DFT results

When laurionite-type SrOHI is calculated with r2SCAN meta-GGA, the incompressibility is 26 GPa.
We ran r2SCAN meta-GGA on adelite CaMgAsO<sub>5</sub>H and found that its incompressibility is 94 GPa.
We ran r2SCAN meta-GGA on Ga<sub>2</sub>CaP<sub>2</sub> in P6<sub>3</sub>/mmc, no. 194 and found that its incompressibility is 71 GPa.
We ran r2SCAN meta-GGA on Mg3Ni2O6 in C2/m and found that its incompressibility is 155 GPa.